Computed values

## CdCl6CsV in P312, neutral Xe interstitial defect, 27-atom cell
B3PW91 results
calculated gap between filled and empty levels: 3.071 eV
net spin moment of the cell: 6 μB
largest spin moment on one atom: 1.881 μB